Calculated properties

| Compound | System | Theory | Remark | Scissile F–S bond length in the transition structure [angstrom] |
|---|---|---|---|---|
| MgO(100) (clean surface) | etch step SF4(g) → F (on 1 Mg) + SF3 (on 2 Mg and 1 O), with the surface's Mg-O parted (SF4 breaking its S-F bond), 1.41 nm² cell | r2SCAN+rVV10 | the saddle covers only a later part of the step | 2.57 |